DFT results

## Na3NbO4 (I-43m)
r2SCAN results
shear modulus G: 52 GPa
Young modulus: 126 GPa

## Mg3Al4C4S (R-3m)
r2SCAN results
shear modulus G: 88 GPa
Young modulus: 217 GPa

## In3TaSe4 (I-43m)
r2SCAN+rVV10 results
shear modulus G: 8 GPa
Young modulus: 22 GPa

## ordered Ge₀.₅Si₀.₅ (No. 166)
r2SCAN results
shear modulus G: 63 GPa
Young modulus: 151 GPa